DFT results

the gas-phase dissociative ionization e⁻ + ZnCl(NEt2) → Zn(NEt2) + Cl⁺ + 2 e⁻ by ωB97M-V//ωB97X-D3(BJ) (remark: not checked against measurements) → minimum energy thermochemically required for the reaction at 0 K 17.68 eV
SiH3I* ⟶ SiH2I* + H* at the Si-terminated (011) facet of IrSi (lattice constants b < a < c) by rev-vdW-DF2 (remark: this method missed its lab check; the saddle has no imaginary mode on a rigid slab; it probably has a faster way to split; the saddle is mainly another motion than the bond's breaking) → ETS − EIS, with the adsorbed reactant as initial state 0.02 eV, TS energy vs. gas-phase reactant -0.57 eV
P-covered Pt(111) surface (atomic P adlayer), 1.29 nm² cell by rev-vdW-DF2 (remark: the surface itself rearranges; may be far too high, as forms that rebuild the surface were set aside) → eΦ at an adsorbate coverage of 14.8 per nm² 4.71 eV, Δq_Bader per adsorbate (mean, negative for electron gain) at 14.8 nm⁻² 0.16 e
p(2×1)-O/Mo(110) (0.5 ML, threefold hollow), C atom (in C6H6Mo; bonded to H, 2 C and Mo; one of 6 alike) of reacted Mo(C6H6)2 (split into C6H6Mo (on Mo and O) and C6H6 (with no bond to the surface)), coverage 0.89 per nm² by r2SCAN ΔSCF on r2SCAN+rVV10 geometries (remark: not checked against measurements; other products may be lower) → core-level C 1s binding-energy shift (relative to C bonded to H, 2 C and Mo in gaseous Mo(C6H6)2, after adding the adsorbate-free surface's work function) -0.20 eV, initial-state part of the C 1s shift (relative to C bonded to H, 2 C and Mo in gaseous Mo(C6H6)2, after adding the adsorbate-free surface's work function) 1.84 eV, final-state (screening) part of the C 1s shift (relative to C bonded to H, 2 C and Mo in gaseous Mo(C6H6)2, after adding the adsorbate-free surface's work function) -2.04 eV
anatase TiO2, substitutional Mn impurity at the Ti site (Mn_{Ti}) by r2SCAN with HSE06 band edges (remark: such peaks were too low in GaN; this method missed its lab check on levels) → PL band maximum ħω_max for radiative capture of a VBM hole in charge state -1 1.93 eV
gas-phase dissociative electron attachment e⁻ + ZrMeCl3 → ZrMeCl2 + Cl⁻ by ωB97M-V//ωB97X-D3(BJ) (remark: not checked against measurements) → minimum energy thermochemically required for the reaction at 0 K 1.51 eV
hydroxylated tetragonal SrTiO3(001), SrO-ended, with 3.3 OH that bridge two Sr and 3.3 lattice OH per nm², etch step *Sr + *OH + HF(g) + H2O(g) → *Sr-F + H2O(g) + H2O(g) (HF turning OH into H2O, with H2O as the proton's relay, with its F going to Sr), 1.21 nm² cell by rev-vdW-DF2//r2SCAN+rVV10 (remark: not checked against measurements; a higher saddle may lie on the way; the saddle covers only a later part of the step; the saddle may be that of another motion; the surface is metastable, as it has a lower form) → transition-state energy relative to the initial state of the path 0.05 eV, TS energy relative to separated reactants -2.20 eV, overall energy barrier, desorption included (largest energy rise from any state to any later state) 1.49 eV
dried amorphous SiO2 substrate with exposed, strained silicon sites and 1.4 × 10¹⁴ free OH groups per cm², C atom (in C8H11O2Si; bonded to 2 C and Si) of reacted SiPh(OMe)3 (split into C8H11O2Si (on O) and CH3O (on Si)), coverage 0.69 per nm² by PBEsol ΔSCF on r2SCAN+rVV10 geometries (remark: not checked against measurements; one small patch, and a learned potential made the glass; the surface is metastable, as it has a lower form; other products may be lower) → core-level C 1s binding-energy shift (relative to C bonded to 2 C and Si in gaseous SiPh(OMe)3) -0.57 eV